formula & system & method & remark & net Pt growth per cycle (200 °C) [atoms/nm²] & net Si growth per cycle (200 °C) [atoms/nm²] \\
\hline
AB-type thermal ALD of PtSi (A = PtCl2(CO)2, B = SiH3CH3) on Si-terminated PtSi(011) (cell axes b < a < c) & doses: 10 Pa for 2 s then 100 Pa for 10 s, with 5 s purges & a mean-field microkinetic model on rev-vdW-DF2 (worse than guessing on published processes) & this model missed its lab check; growth from the precursor alone may be false; the model has no sink for the precursor's carbon, so any that stays limits growth; some by-products' volatility is assumed; saturation is unsure, as dense layers rebuild the surface; no growth of PtSi, with solid C favoured; that may be false, as this functional puts deposition too far uphill; not yet steady & 0.022 & 0.011 \\